[PBEsol on rescaled r2SCAN geometries] TiAl3 (space group I4/mmm), B trapped at a vacancy of Al, the lowest of the inequivalent Al sites, B next to 4 Ti and 8 Al (remark: not checked against measurements): binding energy of interstitial B to the vacancy (positive if they attract, without zero-point energy) = 1.86 eV, binding energy of interstitial B to the vacancy (positive if they attract, with zero-point energy from r2SCAN) = 1.94 eV